* YAuSnS3 in Cmcm, biaxially strained by +1.5% in the (001) plane: r²SCAN distance from gold to the furthest atom in its first coordination sphere 2.324 Å, relative change in the (001) interplanar spacing -0.570 %